Hf-Ni-Ru-Zn compound HfNi2Ru4Zn [Amm2], -0.75% biaxial strain in the (001) plane / r²SCAN / lattice constant a 4.270 Å / lattice constant b 5.412 Å / lattice constant c 9.399 Å / density 11.71 g/cm³ / mean distance to the nearest neighbour 2.554 Å / shortest distance from Hf to its first shell of neighbours 2.616 Å
NpSi3 [P4/mmm] / GGA-PBEsol / formation energy -0.31 eV/atom
NpAl3 [Pm-3m], +3% uniaxial strain along [110] / GGA-PBEsol (remark: not the ground state; without LO-TO splitting) / highest zone-center phonon frequency 277 cm-1
Co-Al compound Co5Al6 [Immm] / HSE12s / calculated band gap 0.00 eV
FeCo2Pb [Fm-3m], on the lattice of FeCo2Ga / vdW-DF2 / net magnetic moment 1.22 μB/atom
Cu2CdSiS4 [C2] / r²SCAN+SOC (remark: doubtful: it includes the strain energy of another functional's geometry) / energy relative to the I-42m order 20.01 meV/atom
GeSn8C3 [P3m1] / GGA-PBEsol / volume 22.3 Å³/atom
Cu2CdSnS3Se [Cc] / GGA-PBEsol / density of states within about 0.4 eV of the Fermi level 0.325 states/eV per atom / energy relative to the Cm order with 67% unlike pairs 69.42 meV/atom
In3SiSn4 [Cmmm] / PET-OMAD-S (machine-learned potential) (remark: doubtful) / volume 24.7 Å³/atom
Cs2MgSnSe4 [I-42m] / GGA-PBEsol / lowest optical phonon at the zone centre (negative if imaginary) 45.58 cm⁻¹ / mean electronic relative permittivity 5.217 / long-wavelength refractive index (mean over directions) 2.284
Ga5Al2As5Sb2 [R3m], +3% uniaxial strain along [0001] / SG4 / energy relative to the unstrained cell 7.452 meV/atom / uniaxial stress, positive in tension 3.344 GPa
Nb2VW [P4/mmm] / GGA-PBEsol / density 10.96 g/cm³ / mean distance to the nearest neighbour 2.739 Å / lattice constant a 3.175 Å / lattice constant c 6.322 Å / mean distance from the W site to its 8 nearest neighbours 2.758 Å
FeCo3Si2 [Cm], Cm order with 38% unlike pairs / GGA-PBEsol / net magnetic moment 0.65 μB/atom
H8Mn3P2O12 [P21/c] / GGA-PBEsol (remark: not the ground state; doubtful) / mean electron effective mass 4.56 m_e
Sc-Pd compound ScPd2 [Fd-3m] / r²SCAN (remark: doubtful: two programs disagree under PBEsol) / volume 17.2 Å³/atom
TiV3Si2C6 [P3m1] / r²SCAN+rVV10 (remark: doubtful: the average over energy may be far from the value at the Fermi level itself, and can even change the other way) / density of states within about 0.4 eV of the Fermi level 0.369 states/eV per atom
PbReF6 [R-3m] / SevenNet-0 (machine-learned potential) (remark: without LO-TO splitting) / highest zone-center phonon frequency 588 cm-1
GaBN2 [P-4m2], +2% uniaxial strain along [110] / GGA-PBEsol (remark: doubtful: the result may have an error that comes from the set-up or the analysis) / mean electron effective mass 0.46 m_e
La3Fe2Sn7 [Cmmm] / GGA-PBEsol / formation energy -0.56 eV/atom
CH7P7O4 [Pc], at 3 GPa / r²SCAN+D3(BJ) (remark: doubtful) / hole mass (harmonic mean over directions) 1.574 m_e
C2Cl4N3P [Cmcm], +1.5% biaxial strain in the (010) plane, other dimensions held / HSE06+D3 / mean distance to the nearest neighbour 1.553 Å / shortest distance from C to its first shell of neighbours 1.306 Å / longest distance from C to its first shell of neighbours 1.332 Å
Ti4CrC2N3 [I4mm] / MACE-MPA-0 (machine-learned potential) (remark: not the ground state) / shear modulus (Hill average) 172.3 GPa / Young's modulus (Hill average) 421.6 GPa / elastic constant C11 502.8 GPa / elastic constant C12 171.0 GPa / elastic constant C13 106.8 GPa / elastic constant C33 516.9 GPa
Ba-Ca-Zn-Bi compound BaCaZn2Bi4 [Imma] / PET-OMAD-S (machine-learned potential) / volume 28.6 Å³/atom
SrPd2GaAl [I-4m2] / MACE-MPA-0 (machine-learned potential) / bulk modulus 64 GPa